Calculated properties

[ωB97M-V/SMD//B3LYP-D4] aqueous cleavage of the Si-O bond of SiF3-OSi(CH3)3 (a cluster model of a silylated oxide or low-k film) by HF, 3 additional explicit water molecules, 1 M etchant, associative mechanism (remark: this method missed its lab check): G_rel of the product complex (25 °C, reference: infinitely separated reactants) = 18.4 kJ/mol
[harmonic transition-state theory on rev-vdW-DF2] decomposition of surface-bound CH3CH2C to surface-bound CH3CHC and hydrogen adatom on Mo(110) (remark: this method missed its lab check on barriers): lg(k_fwd/s⁻¹) at 200 °C = 9.5, lg(k_fwd/s⁻¹) at 300 °C = 10.0, lg(k_fwd/s⁻¹) at 400 °C = 10.4, log10 of the reverse rate coefficient in s⁻¹ per surface site at 300 °C, for unit coverages of the reacting species = 7.7
[DD-r2SCAN] Si, Nb_i defect, net magnetization 2 μB (q = +1), 1 μB (q = 0) (remark: from an extrapolated curve; such barriers missed their lab check, and real ones can be far lower): ΔE_b for electron capture, q = +1 (classical, from potential energy curves along the configuration coordinate) = 0.95 eV, classical hole capture barrier at charge 0 from the configuration coordinate diagram = 0.91 eV
[PBE0-D3(BJ)/SMD//B3LYP-D4] the aqueous cleavage of the Si-N bond of SiH(OH)2-NHSiH3 (a cluster model of silicon nitride) by HF2⁻, 3 further explicit waters, etchant at 1 mol/L, associative path (remark: this method missed its lab check): relative Gibbs energy of the pre-reactive complex (25 °C, separated reactants as zero) = 10.5 kJ/mol, Gibbs energy of activation Δ‡G for TS1 measured from the isolated reactants (formation of the Si-F bond, 25 °C) = 50.0 kJ/mol, free energy of intermediate 1 (adduct) at 25 °C with respect to the separated reactants = 33.0 kJ/mol, ΔG‡ of TS2 (2 H transfers) measured from the separated reactants at 25 °C = 53.2 kJ/mol, relative free energy at 25 °C of the adduct formed as the second intermediate, with the sum of the isolated reactants set to zero = 1.4 kJ/mol, G_rel of the product complex (25 °C, reference: infinitely separated reactants) = -24.6 kJ/mol
[a collision-limit estimate on PBE0-D3(BJ)] gas-phase reaction MoF2Cl3 → MoF2Cl2 + Cl (remark: not checked against measurements): log10 of an upper bound on the high-pressure rate constant in s⁻¹ at 200 °C = -7.3, log10 of an upper bound on the high-pressure rate constant in s⁻¹ at 300 °C = -3.1, log10 of an upper bound on the high-pressure rate constant in s⁻¹ at 400 °C = 0.0
[LAK on r2SCAN geometries] a-InGaZnO (In:Ga:Zn = 5:1:3), O atom (bonded to 1 In, 1 Ga and 2 Zn; 3.57 Å from the defect) at an O vacancy (charge 0; the missing O was bonded to 2 In and 2 Zn; nearest metals In at 1.4 Å, Zn at 1.8 Å, Zn at 2.6 Å, In at 2.6 Å and Zn at 3.1 Å) (remark: such values missed their lab check; a learned potential made the glass; the sign means little, as η is near 1): electric quadrupole coupling constant C_Q of the O-17 nucleus = -1.22 MHz
[r2SCAN+rVV10] α-cristobalite SiO2(101) with 4.9 NH2 per nm², band of the twist of NH2 bonded to Hf and Si (the higher in wavenumber of 2 such; one mode per cell) at the reacting site after the step N-H* + HfCl4 → N-HfCl3* + HCl, 1.6 nm² cell (remark: not checked against measurements; one of several forms of this termination; the product may have lower forms): infrared intensity I_⊥ (per cell, field perpendicular to the surface plane) = 9.7 km/mol
[r2SCAN] InGaZnO4 quenched into the amorphous state at 3 K ps⁻¹, O atom (bonded to 1 Ga and 3 Zn; 3.39 Å from the defect) at interstitial H (charge -1; as H on metal; nearest metals Zn at 1.6 Å, Zn at 1.7 Å, Ga at 2.7 Å, In at 2.9 Å and In at 3.3 Å) (remark: such values missed their lab check; a learned potential made the glass; usually not the lowest form at this charge): electric quadrupole coupling constant C_Q of the O-17 nucleus = -2.59 MHz, quadrupole asymmetry parameter η = 0.38
[HSE06] oxygen vacancy (V_O) close to the interface between amorphous ZrO2 and amorphous Al2O3, 4-coordinated site (all Zr) in amorphous ZrO2, 1.8 Å away from interface 1 (remark: one site in one model; the glass itself may hold the carrier; this method missed its lab check; includes rebonding): vertical charge transition level above the VBM of amorphous ZrO2 (charge 0 → +1) = 3.44 eV, E_relax after vertical transition (0 → +1) = 1.11 eV, mass-weighted displacement ΔQ between charge states +1 and 0 = 4.7 amu^½ Å
[ωB97M-V//ωB97X-D3(BJ)] gas-phase dissociative ionization e⁻ + RhMe3 → RhMe2 + CH3⁺ + 2 e⁻ (remark: not checked against measurements): thermochemical threshold E_th(0 K) = 12.11 eV
[LAK on r2SCAN geometries] antimony-doped Si3Ge (P-4m2) containing 2.5×10²⁰ cm⁻³ of substitutional Sb_Ge (2.08% of that sublattice), periodically doped ordered alloy, neutral impurities, r2SCAN cell parameters from before doping, excluding SOC (remark: the same calculation in HSE06 missed its lab check; the sampled k-points may miss some valleys): Drude effective mass of the pure host with as many conduction electrons on a homogeneous positive background = 0.450 m_0, bare plasma energy of the jellium-doped host at the same electron density = 0.877 eV
[HSE06 on r2SCAN geometries] ZnO (P63mc) with Y on 2.78% of the Zn sites (1.2×10²¹ cm⁻³), periodic array of neutral dopants, at the undoped r2SCAN lattice, no spin-orbit coupling (remark: this method missed its lab check): band-filling shift of the absorption edge for as many electrons in the rigid bands of the dopant-free host = 1.320 eV, optical effective mass of the undoped host in the rigid-band approximation at the same electron concentration = 0.447 m_0, rigid-band unscreened plasma energy of the pristine host at equal electron density = 1.90 eV